1. CoPd₄Al₅ [#123]: HISS net magnetic moment μ 0.17 μB/atom
2. Ti₃Co₃NiPtAl₂ [#8]: PET-OMat-S (machine-learned potential) K_0 161 GPa
3. Mg2SiO4 [Fddd]: HSE06 calculated bandgap energy 6.02 eV [measured: Mg2SiO4 (forsterite, Pnma): band gap 8.7 eV (300 K, normal-incidence specular reflectance)]
4. CdZnSi₂P₄ [#82], Hg_Cd, 1-in-5 replacement: SevenNet-0 (machine-learned potential) substitution energy 0.52 eV
5. ScNi₈P₂(001) slab [#12], 20.2 Å thick film: r2SCAN specific surface energy 2.05 J m-2
6. LaYZn₄Ga₄ [#65]: r2SCAN volume 18.7 Å^3/atom
7. CaMg5Se6 [P31m]: PET-MAD-S 1.6 (machine-learned potential) volume 27.6 Å^3/atom
8. Pd₅CuGa₆(010) slab [#65], 19.5 Å thick film: PBEsol density of states within about 0.2 eV of the Fermi energy 0.318 states/eV per atom
9. Sr₅Bi₂O₂ [#123], S_O, 1-in-8 replacement: BLYP (remark: doubtful: it includes the strain energy of another functional's geometry) substitution energy 1.80 eV
10. Sc₃Rh₂Ag(110) slab [#123], 4.5 Å thick film: PBEsol+DMFT largest long-lived d-shell local moment in the paramagnetic state 0.000 μB, largest instantaneous d-shell moment m_inst 1.171 μB, m*/m_band 1.014
11. Ca₂HgBr₆ [#12], 2D sheet, layer number N = 1: HSE06+D3(BJ) electron affinity χ 4.41 eV
12. Cs₂Ga₂As₂O [#12]: SevenNet-l3i5 (machine-learned potential) volume 28.3 Å^3/atom
13. Zr₂TiCo₂Si₃ [#36]: MACE-MPA-0 (machine-learned potential) G_Hill 87.27 GPa, VRH Young's modulus 222.5 GPa, max. Γ phonon freq. (computed cell) 420.1 cm-1, ΔE_mix vs. Cmcm Zr₃Co₂Si₃ and Cmcm Ti₃Co₂Si₃ 8.745 meV/atom, ν (Hill average) 0.275, v_L (polycrystal) 6.831 km/s
14. RuRhGa2 [P4/mmm], Ag substituting for Rh, 1 in 8: r2SCAN density of states within about 0.4 eV of the Fermi energy 0.303 states/eV per atom
15. MnAuAg(100) slab [#107], 6.6 Å thick film: SevenNet-0 (machine-learned potential) specific surface energy 1.13 J m-2
16. CaPdCuGa [R3m], (11-20) surface, 12.8 Å film: r2SCAN average nearest-neighbour interatomic distance 2.586 Å, vertical distance between the film's topmost and bottommost nuclei 10.59 Å, separation of the closest pair of atoms 2.461 Å